First-principles data

Hg4S2SeTe (space group I-42m) / HSE06 / E_f: -0.2 eV per atom
Br1 Cd3 I2 P1 (space group Pm, No. 6) / HSE06 / E_f: -0.7 eV per atom
ordered Zr₀.₅Ti₀.₅CoSi (space group Imma, No. 74) / r2SCAN / E_f: -0.7 eV per atom
Al6 As5 Bi2 Ga1 (space group R3m, No. 160) / PBEsol / E_f: -0.2 eV per atom